{"compound": "AuCrTe4", "space_group": "P2_1/c", "method": "r2SCAN", "largest atomic moment [μB]": 3.14, "magnetisation [T]": 0.00, "size of the spin polarisation at Fermi level [%]": 0.00, "lead of parallel spins over the best other order [meV per magnetic atom]": -10}
{"compound": "NiPt2AgAu", "space_group": "Cmmm", "method": "r2SCAN+rVV10", "largest atomic moment [μB]": 1.10, "magnetisation [T]": 0.00, "size of the spin polarisation at Fermi level [%]": 0.00, "lead of parallel spins over the best other order [meV per magnetic atom]": -7}
{"compound": "TiWTe4", "space_group": "Pmn2_1", "method": "r2SCAN+rVV10", "remark": "the magnetic order is undecided", "largest atomic moment [μB]": 0.24, "magnetisation [T]": 0.00, "size of the spin polarisation at Fermi level [%]": 0.00, "lead of parallel spins over the best other order [meV per magnetic atom]": -3}
{"compound": "Hf3MoN4", "space_group": "Pm-3m", "method": "r2SCAN", "largest atomic moment [μB]": 1.04, "magnetisation [T]": 0.21, "size of the spin polarisation at Fermi level [%]": 21, "lead of parallel spins over the best other order [meV per magnetic atom]": 18}
{"compound": "MnVW4Se12", "space_group": "Amm2", "method": "r2SCAN+rVV10", "largest atomic moment [μB]": 2.36, "magnetisation [T]": 0.02, "size of the spin polarisation at Fermi level [%]": 28, "lead of parallel spins over the best other order [meV per magnetic atom]": 6}
{"compound": "Ni6GaTe2", "space_group": "Cmmm", "method": "r2SCAN", "largest atomic moment [μB]": 0.43, "magnetisation [T]": 0.00, "size of the spin polarisation at Fermi level [%]": 0.00, "lead of parallel spins over the best other order [meV per magnetic atom]": -7}
{"compound": "Mn2FeRh4Sn", "space_group": "Pmmn", "method": "r2SCAN", "largest atomic moment [μB]": 3.95, "magnetisation [T]": 1.40, "size of the spin polarisation at Fermi level [%]": 100, "lead of parallel spins over the best other order [meV per magnetic atom]": 55}
{"compound": "ZrVGe", "space_group": "P4/nmm", "method": "r2SCAN", "largest atomic moment [μB]": 0.94, "magnetisation [T]": 0.00, "size of the spin polarisation at Fermi level [%]": 0.00, "lead of parallel spins over the best other order [meV per magnetic atom]": -12.3}
{"compound": "Ca7Ag24ZnF48", "space_group": "Cmm2", "method": "r2SCAN", "remark": "the magnetic order is undecided", "largest atomic moment [μB]": 0.47, "magnetisation [T]": 0.00, "lead of parallel spins over the best other order [meV per magnetic atom]": -1}
{"compound": "EuMg7Ga8Al8O32", "space_group": "C2", "method": "r2SCAN", "remark": "the magnetic order is undecided", "largest atomic moment [μB]": 6.44, "magnetisation [T]": 0.14, "lead of parallel spins over the best other order [meV per magnetic atom]": 0.0}
{"compound": "NiCo3Sn6Te6", "space_group": "R-3", "method": "r2SCAN", "remark": "the magnetic order is undecided", "largest atomic moment [μB]": 0.30, "magnetisation [T]": 0.03, "size of the spin polarisation at Fermi level [%]": 66, "lead of parallel spins over the best other order [meV per magnetic atom]": 3}
{"compound": "Lu7CmMo12O48", "space_group": "P1", "method": "r2SCAN", "remark": "the magnetic order is undecided", "largest atomic moment [μB]": 6.35, "magnetisation [T]": 0.06, "lead of parallel spins over the best other order [meV per magnetic atom]": 0.0}